Computed values

Crystal & Symmetry & Method & Result \\
\hline
Sr3Ag2Al9 intermetallic & Immm & r2SCAN & R at λ = 450 nm 61 %; R at λ = 550 nm 61 %; R at λ = 633 nm 61 %; R at λ = 650 nm 61 % \\
cesium tungsten oxide Cs2WO4 & C2/m & r²SCAN shifted to the HSE06 gap & refractive index in the long-wavelength limit 1.72; optical dielectric constant 2.96; refractive index at 589 nm 1.74; double refraction at long wavelengths 0.017; birefringence at 589 nm 0.018; Abbe number 44 \\
C20H24Mo2N2O8 & P-1 & r²SCAN+rVV10 & m*_DOS (electrons) 5.8 mₑ; effective density of states for electrons at T = 300 K 3.5e+20 per cm³; energy of the next conduction band above the lowest one 0.27 eV; hole DOS mass m_dh 23 mₑ; effective density of states in the valence band at 300 K 2.8e+21 per cm³; energy separation between the two highest valence bands 0.30 eV \\
YSc2HfRh4 intermetallic & R-3m & r2SCAN & EFG tensor eigenvalue V_zz for Hf -2.75 ×10²¹ V/m²; η_Q(Hf) 0.00; unsigned quadrupole coupling constant (QCC) of Hf 224 MHz; max. NQR freq. (Hf) 48.1 MHz \\
CsCuIF & P3m1 & r²SCAN+rVV10 shifted to the HSE06 gap & index of refraction at 589 nm for light polarized perpendicular to the c-axis 2.06; refractive index at 589 nm for light polarized along c 1.78 \\
BaYAlSe4 & P21/m & r²SCAN+rVV10 & ΔE_f -1.86 eV per atom \\
Ta2MoGa intermetallic & P4/mmm & r2SCAN & average volume per atom 16.5 Å3/atom \\
barium strontium calcium sulfide Ba2SrCaS4 & P2/m & r²SCAN+rVV10 & m*_h (11° off [10−1]) 0.96 mₑ; hole effective mass perpendicular to that direction 1.0 mₑ \\